DFT results

## PtAg$_3$ intermetallic (Pm-3m), -1% biaxial strain in the (111) plane
PBEsol results
N(E) within ~0.2 eV of E$_F$: 0.325 states/eV per atom
mean Fermi speed: 8.576 10⁵ m/s
ΔE vs. the undeformed cell: 2.347 meV/atom
avg. in-plane stress (+ = tension): -2.551 GPa

## rhombohedral LaAlO$_3$ (R-3c), +2.4% biaxial strain in the (10-10) plane
PBEsol results
ΔE vs. the undeformed cell: 11.88 meV/atom
avg. in-plane stress (+ = tension): 8.212 GPa

## nickel zinc selenide (Ni$_5$ZnSe) (P4/mmm)
SevenNet-l3i5 (machine-learned potential) results
elastic stiffness coefficient c$_{44}$: 51.29 GPa
ν$_H$: 0.378
longitudinal sound velocity v$_l$ (polycrystalline): 4.858 km/s
transverse sound velocity v$_t$ of the polycrystalline aggregate: 2.150 km/s
elastic Debye temperature θ$_D$: 310.8 K

## Sc$_2$SbBi (P6$_3$/mmc), at 1.5 GPa
TM results
N(E) within ~0.2 eV of E$_F$: 0.230 states/eV per atom

## C5N4 (R3c), at 2 GPa
LC-ωPBE results
theoretical minimum vertical band gap: 13.21 eV

## VClBr3 (Pmn21), at 4 GPa
HSE06+D3(BJ) results
mean atomic volume: 25.4 Å^3/atom

## scandium zirconium nitride (ScZrN$_2$) (P4/mmm)
HSE06 results
frequency of the lowest Γ-point optical mode (negative values denote imaginary frequencies): 251.9 cm⁻¹

## YBrCl2 (P1)
HSE06+BSE results
E$_b$ (lowest direct exciton): 1.635 eV
E$_X$ (lowest bright state): 4.156 eV
real part of the complex refractive index at 589 nm with excitonic effects: 1.884

## Na4AuIBrCl (P2/m), -0.8% uniaxial strain along [001]
r2SCAN results
mean atomic volume: 27.0 Å^3/atom

## MoPd$_4$ intermetallic (R-3m), -0.75% biaxial strain in the (0001) plane
SevenNet-0 (machine-learned potential) results
remark: without LO-TO splitting
ω$_{max}$(Γ): 232 cm⁻¹

## ordered GeS$_{0.2}$Te$_{0.8}$ (R3m)
HSE06 results
E$_{form}$: -0.01 eV atom⁻¹

## Sc$_9$HfZr$_2$ intermetallic (Immm)
r2SCAN results
E$_{form}$: 0.06 eV atom⁻¹

## NbVAu2 (P4/mmm), -0.75% biaxial strain in the (110) plane
HSE06 results
mean atomic volume: 16.2 Å^3/atom

## lanthanum copper gold germanide (La$_4$CuAu$_2$Ge) (Pmm2)
HSE06 results
N(E) within ~0.4 eV of E$_F$: 0.751 states/eV per atom
ω$_{max}$(Γ) of the simulation cell: 143.4 cm⁻¹
energy of mixing ΔE$_{mix}$ (reference states: La$_4$Au$_3$Ge and La$_4$Cu$_3$Ge, both in space group Pmm2): 0.009 meV/atom

## lanthanum gold selenide (LaAuSe$_2$) (Pnnm), on the lattice of LaAuS2
HSE06 results
theoretical minimum vertical band gap: 2.114 eV

## magnesium zirconium nitride (MgZr$_3$N) (Pmmm), at 12 GPa
LDA results
N(E) within ~0.2 eV of E$_F$: 0.612 states/eV per atom